First-principles data

compound & symmetry & theory & formation energy from the elements [eV per atom] \\
\hline
VBeCaN$_3$ & Cc & DFT-r2SCAN & -1.23 \\
Ni$_3$Zr$_3$Sb$_4$ & I$\bar{4}$3d & DFT-PBE & -0.66 \\
Cu$_2$RbS$_2$ & I4/m & DFT-r2SCAN & -0.63 \\
Al$_3$Co$_2$F$_{15}$ & P2 & r2SCAN+U & -3.15 \\